[GGA-PBEsol] TiNiAl2 in Cmcm: ρ(300 K) = 31 μΩ cm
[LDA] CaTl2Te4 (calcium thallium telluride) in Cccm: average volume per atom = 33 A^3/atom
[GAM] YPd2Ge2 (yttrium palladium germanide) in I4/mmm, +1% uniaxial strain along [100]: computed VBM–CBM gap = 0.0 eV
[mTASK] Sn3HfO8 (tin hafnium oxide) in Immm, on the lattice of Sn3GeO8: computed minimum direct band gap = 4.360 eV